Computed values

Li2PaTiSe4 in P2/m
functional: r2SCAN meta-GGA
normalized first moment of the occupied Se 4p projected density of states about EF: -3.80 eV

CdMnSnCl₆ in #163
functional: r2SCAN+U+rVV10
mean Bader charge on cadmium atoms: 1.23 e
mean Bader charge on manganese atoms: 1.46 e
mean Bader charge on tin atoms: 1.39 e
mean Bader charge on chlorine atoms: -0.68 e

Mg₂Ru₂SnGe in #99
functional: r2SCAN meta-GGA
bandwidth of hyperbolic dispersion: 0.02 eV
average interband ε₂ between 800 and 2500 nm: 21

SrGaF₆ in #225
functional: r2SCAN meta-GGA
volume-normalized absorption cross section of a small nanosphere in water (400–700 nm): 2.6 μm²/μm³
volume-normalized absorption cross section of a small nanosphere in water (700–1350 nm): 0.60 μm²/μm³

AuSbSe₂ in #166
functional: r2SCAN with spin–orbit coupling
Eg (r2SCAN+SOC): 0.47 eV

LaCoZr₂N₄ in #63
functional: r2SCAN meta-GGA
magnetic moment per atom: 0.00 μB per atom

Y₂In₅Ge in #47
functional: r2SCAN meta-GGA
ρλ product along the least favorable axis: 17.5 ×10⁻¹⁶ Ω m²

Th₂AmAs₃ in #71
functional: r2SCAN+rVV10
average volume per atom: 26.9 Å³ per atom

GaV₃O₈ in #8
functional: r2SCAN+U
CBM effective mass: 4.70 m_0

C₁₅H₁₂CoN₆O₃ in #2
functional: r2SCAN+rVV10
intralayer hole effective mass: 2.0 m_0
hole density-of-states effective mass: 2.6 m_0
300 K effective density of valence-band states NV: 1.1e+20 cm⁻³
separation of the two highest valence bands in the VBM spin channel: 0.11 eV
separation of the valence-band edges of the two spin channels: 0.05 eV

Rb₄CePa₃S₁₂ in #229
functional: r2SCAN+rVV10
mean Bader charge on rubidium atoms: 0.85 e
mean Bader charge on cerium atoms: 1.96 e
mean Bader charge on protactinium atoms: 2.34 e
mean Bader charge on sulfur atoms: -1.03 e

KAgTeBr₆ in #149
functional: r2SCAN+rVV10
DOS effective mass md* of the conduction band: 2.8 m_0
effective density of states in the conduction band at 300 K: 1.2e+20 cm⁻³
spacing of the two lowest CBs: 0.08 eV
hole effective mass mh*: 4.6 m_0
hole density-of-states effective mass: 7.6 m_0
300 K effective density of valence-band states NV: 5.3e+20 cm⁻³